First-principles data

orthorhombic Hf3AlN(021) on a cubic Mg3P2(110) substrate
functional: r2SCAN+rVV10
minimum interfacial distance: 2.46 angstrom
interfacial dipole: 0.756 eV

Y2C3 (space group I-43d)
functional: r²SCAN
first-step magnesium uptake by weight of starting material: 39.0 %

In0.5625Ga0.4375As/In0.4375Al0.5625As0.1875P0.8125 (substrate: InP(001))
functional: HSE06+SOC
conduction-band edge of the second layer above that of the first layer: 0.649 eV
valence-band edge of the first layer above that of the second layer: 0.497 eV
calculated band gap of the first layer: 0.601 eV
calculated band gap of the second layer: 1.75 eV

rhombohedral Ba3ThN2Br (space group R3m, #160)
functional: r2SCAN+rVV10
atomic volume: 28.6 A^3/atom

cubic KBr(100) on cubic Ge(100)
functional: r2SCAN+rVV10 with HSE06 band edges
valence-band edge of the film above that of the substrate: -3.20 eV
conduction-band edge of the film above that of the substrate: 1.65 eV

Ce(001) on BaO-ended BaZrO3(001) (cubic perovskite structure)
functional: r2SCAN+rVV10
remark: this method failed a lab check: a work of adhesion's change between two substrates
work of interfacial separation per unit area: 0.960 J m-2
Wad (capped at 2γ_metal): 0.962 J m-2
contact angle θ: 110 deg

trigonal MgBr2(0001) on rhombohedral InGaZnO4(11-20)
functional: r2SCAN+rVV10 with HSE06 band edges
valence-band edge of the film above that of the substrate: -0.928 eV
conduction-band edge of the film above that of the substrate: 1.55 eV

cubic CdTe(110) on a tetragonal Cu2ZnGeS4(110) substrate
functional: r2SCAN+rVV10
interface separation energy: 0.430 J m-2
minimum interfacial distance: 2.49 angstrom
interfacial dipole: -0.296 eV

tetragonal Nb4O5(201) on cubic BeS(111)B, coincidence cell 2
functional: r2SCAN+rVV10 with HSE06 band edges
remark: this method failed a lab check: a barrier's change between two metals on one substrate
Schottky barrier to the conduction band: 1.28 eV
Schottky barrier to the valence band: 2.80 eV

cubic ScS(100) on a cubic NiAl(110) substrate
functional: r2SCAN+rVV10
interface separation energy: 1.43 J m-2
minimum interfacial distance: 2.21 angstrom
contact potential: -2.18 eV

hexagonal InN(10-10) on an orthorhombic ScAlN2(100) [wurtzite (11-20)] substrate
functional: r2SCAN+rVV10
interface separation energy: 1.70 J m-2
minimum interfacial distance: 1.90 angstrom
interfacial dipole: -0.518 eV

NH4NaLi2Lu3Be2F17 (space group R3)
functional: r²SCAN
mass density: 4.67 g/cc
E_hull (compound itself excluded from the hull): 76 meV atom⁻¹
energy of cohesion: 5.01 eV atom⁻¹

hexagonal La(0001) on a cubic BAs(110) substrate
functional: r2SCAN+rVV10
minimum interfacial distance: 2.49 angstrom
interfacial dipole: -1.75 eV

P4132 Nb3Al2C(110) on Pm-3m KTaO3(110)
functional: r2SCAN+rVV10
remark: this method failed a lab check: work of separation
interface separation energy: 1.79 J m-2

beta-TeO3, partner: Ag(001), face: (0 1 2)
functional: r2SCAN+rVV10
adhesion energy per unit area on Ag(001) calculated with r2SCAN+rVV10: 2.35 J m-2

tetragonal Ta8CoSi3 (space group P4/nnc, #126)
functional: r²SCAN
mass density: 13.88 g/cc
E_hull (compound itself excluded from the hull): -37 meV atom⁻¹
energy of cohesion: 7.42 eV atom⁻¹
DOS(EF): 0.47 per eV per atom